Task: estimate the r2SCAN meta-GGA result for hexagonal hafnium selenide (Hf2Se) in #194.
Answer: heat of formation -0.93 eV per atom

Task: estimate the PET-OMat-S (machine-learned potential) result for monoclinic Al6SeTe7 in #6 (remark: doubtful: it includes the strain energy of another functional's geometry).
Answer: heat of formation -0.37 eV per atom

Task: estimate the DFT (PBEsol) result for monoclinic scandium gold selenide (Sc4AuSe3) in #13.
Answer: heat of formation -1.43 eV per atom

Task: estimate the r2SCAN meta-GGA result for monoclinic Mn-Co-Pd compound Mn2CoPd8 in #12 (remark: doubtful: it includes the strain energy of another functional's geometry).
Answer: heat of formation -0.25 eV per atom